HSE06 on r2SCAN geometries predicts that an O atom (bonded to 2 In and 1 Ga; 3.52 Å from the defect) at an O vacancy (charge +2; the missing O was bonded to 2 In and 1 Zn; nearest metals In at 1.9 Å, In at 2.3 Å, Zn at 2.4 Å, Ga at 3.4 Å and Ga at 3.5 Å) in amorphous InGaZnO4 (remark: such values missed their lab check; a learned potential made the glass; includes a lasting rearrangement of the glass) has a C_Q(¹⁷O) of 4.43 MHz.
LAK on r2SCAN geometries gives an O atom (neighbours Ga at 1.87 Å (which has 5 O), Zn at 1.97 Å (3 O), Zn at 2.04 Å (4 O), In at 2.40 Å (6 O); 2.4 Å from the defect) at an O vacancy (charge 0; the missing O was bonded to 1 Ga and 3 Zn; nearest metals Zn at 1.5 Å, Zn at 1.6 Å, Zn at 1.6 Å, Ga at 2.7 Å and In at 3.5 Å) in amorphous multicomponent oxide with In, Ga and Zn cations in a mole ratio of 1:2:1 (remark: such values missed their lab check; a learned potential made the glass) a C_Q(¹⁷O) of 2.81 MHz and a quadrupolar asymmetry parameter ηQ of 0.28.
HSE06 on r2SCAN geometries gives an O atom (bonded to 2 In, 1 Ga and 1 Zn; 2.26 Å from the defect) at an O vacancy holding one H (charge +1; as H on metal; the missing O was bonded to 2 In and 2 Ga; nearest metals Ga at 1.8 Å, Ga at 2.1 Å, In at 2.5 Å, In at 2.5 Å and Zn at 3.2 Å) in amorphous multicomponent oxide with In, Ga and Zn cations in a mole ratio of 4:2:3 (remark: such values missed their lab check; a learned potential made the glass) a C_Q(¹⁷O) of 2.86 MHz.
r²SCAN predicts that an O atom (bonded to 1 In, 1 Ga and 1 Zn; 2.97 Å from the defect) at an O vacancy holding one H (charge +1; as H on metal; the missing O was bonded to 1 In, 1 Ga and 2 Zn; nearest metals Zn at 1.9 Å, Zn at 1.9 Å, In at 2.3 Å, Ga at 2.9 Å and Ga at 3.6 Å) in amorphous multicomponent oxide with In, Ga and Zn cations in a mole ratio of 1:1:2 (remark: such values missed their lab check; a learned potential made the glass) has a C_Q(¹⁷O) of 4.14 MHz and a quadrupolar asymmetry parameter ηQ of 0.24.
LAK on r2SCAN geometries predicts that an O atom (bonded to 3 In and 1 Ga; 3.17 Å from the defect) at an O vacancy (charge 0; the missing O was bonded to 4 In; nearest metals In at 1.7 Å, In at 2.3 Å, In at 2.6 Å, In at 2.7 Å and Ga at 3.4 Å) in amorphous multicomponent oxide with In, Ga and Zn cations in a mole ratio of 10:1:1 (remark: such values missed their lab check; a learned potential made the glass; it may ionize in a larger cell) has a C_Q(¹⁷O) of 2.12 MHz.
HSE06 on r2SCAN geometries gives an O atom (bonded to 2 In and 2 Zn; to 3 In and 1 Zn without the defect; 3.75 Å from the defect) at interstitial H (charge +1; as a hydroxyl; nearest metals In at 2.3 Å, Zn at 2.5 Å, In at 2.6 Å, Zn at 3.0 Å and In at 3.1 Å) in amorphous multicomponent oxide with In, Ga and Zn cations in a mole ratio of 2:1:3 (remark: such values missed their lab check; a learned potential made the glass) a C_Q(¹⁷O) of 2.99 MHz.
r²SCAN predicts that an O atom (bonded to 1 In and 3 Zn; 2.54 Å from the defect) at interstitial H (charge -1; as H on metal; nearest metals Zn at 1.7 Å, In at 2.0 Å, Zn at 2.4 Å, Zn at 3.1 Å and Ga at 3.3 Å) in amorphous In-Ga-Zn oxide (In:Ga:Zn = 1:1:4) (remark: such values missed their lab check; a learned potential made the glass; usually not the lowest form at this charge) has a C_Q(¹⁷O) of 2.44 MHz and a quadrupolar asymmetry parameter ηQ of 0.69.
LAK on r2SCAN geometries gives an O atom (bonded to 1 In, 1 Ga and 1 Zn; 3.40 Å from the defect) at an O vacancy holding one H (charge -1; as H on metal; the missing O was bonded to 1 In, 1 Ga and 1 Zn; nearest metals In at 2.2 Å, In at 2.6 Å, Ga at 3.3 Å, Zn at 3.6 Å and Ga at 3.8 Å) in amorphous multicomponent oxide with In, Ga and Zn cations in a mole ratio of 2:1:1 (remark: such values missed their lab check; a learned potential made the glass; it may ionize in a larger cell; metals trap two of the electrons, and in HSE06 such forms are almost never as stable as charge +1; includes a lasting rearrangement of the glass) a C_Q(¹⁷O) of 3.65 MHz.